Q: What does DFT (r2SCAN) give for HfTi2Al (space group Cmcm)?
A: The resistivity times mean free path along worst axis is 72.2 ×10⁻¹⁶ Ω m².

Task: estimate the DFT (r2SCAN) result for Sc4Co2IrCu (space group R-3m, rhombohedral).
Answer: resistivity times mean free path along worst axis 17.3 ×10⁻¹⁶ Ω m²

Q: What does DFT (r2SCAN) give for NiPdP (space group P-62m)?
A: The resistivity times mean free path along worst axis is 12.7 ×10⁻¹⁶ Ω m².

Task: estimate the DFT (r2SCAN) result for Y2Ag3Zn (space group Fmmm).
Answer: resistivity times mean free path along worst axis 16.0 ×10⁻¹⁶ Ω m²

Task: estimate the DFT (r2SCAN) result for Sc2TiPd9 (space group P4/mmm).
Answer: resistivity times mean free path along worst axis 18.3 ×10⁻¹⁶ Ω m²

Task: estimate the DFT (r2SCAN) result for Y6RuRh5 (space group Cmmm, orthorhombic).
Answer: resistivity times mean free path along worst axis 17.4 ×10⁻¹⁶ Ω m²

Q: What does DFT (r2SCAN) give for Cu4Zn5Si (space group C2/m, monoclinic)?
A: The resistivity times mean free path along worst axis is 12.2 ×10⁻¹⁶ Ω m².

Q: What does DFT (r2SCAN) give for CaLa3Pt8 (space group R3m)?
A: The resistivity times mean free path along worst axis is 19.7 ×10⁻¹⁶ Ω m².

Q: What does r²SCAN+rVV10 give for Rb2LaPaTe4 (space group P2/m, monoclinic)?
A: The resistivity times mean free path along worst axis is 887 ×10⁻¹⁶ Ω m².

Q: What does DFT (r2SCAN) give for Sc5Pd2Al4 (space group Pbam, orthorhombic)?
A: The resistivity times mean free path along worst axis is 42.0 ×10⁻¹⁶ Ω m².

Q: What does DFT (r2SCAN) give for HfTiCAs (space group P63mc, hexagonal)?
A: The resistivity times mean free path along worst axis is 19.2 ×10⁻¹⁶ Ω m².

Task: estimate the DFT (r2SCAN) result for Y2ZnGa2 (space group C2/m, monoclinic).
Answer: resistivity times mean free path along worst axis 33.8 ×10⁻¹⁶ Ω m² and spin polarisation of current 11 %